DFT results

Task: estimate the MACE-MPA-0 (machine-learned potential) result for Al4SbAsBi2 (I-4, no. 82).
Answer: shear modulus (Hill average) 21.30 GPa, Young's modulus (Hill average) 56.11 GPa, elastic constant C11 70.55 GPa, elastic constant C12 40.64 GPa, elastic constant C13 41.60 GPa and elastic constant C33 71.44 GPa

Task: estimate the r²SCAN result for hexagonal WSi2 (P6222).
Answer: shear modulus (Hill average) 164.9 GPa, Young's modulus (Hill average) 401.7 GPa, elastic constant C11 463.8 GPa, elastic constant C12 82.49 GPa, elastic constant C13 150.6 GPa and elastic constant C33 445.7 GPa
In experiments on WSi2 (I4/mmm), the shear modulus is 204 GPa and the Young's modulus is 467.9 GPa.

Task: estimate the PET-OMAD-S (machine-learned potential) result for InSr3O (Pm-3m, no. 221).
Answer: shear modulus (Hill average) 27.73 GPa, Young's modulus (Hill average) 68.44 GPa, elastic constant C11 69.91 GPa, elastic constant C12 29.35 GPa, elastic constant C44 34.20 GPa and Poisson's ratio (Hill average) 0.234

Task: estimate the PBEsol result for BaH2 (Pnma, no. 62).
Answer: shear modulus (Hill average) 16.77 GPa, Young's modulus (Hill average) 42.83 GPa, Poisson's ratio (Hill average) 0.277, longitudinal speed of sound in a polycrystal 3.511 km/s and transverse speed of sound in a polycrystal 1.951 km/s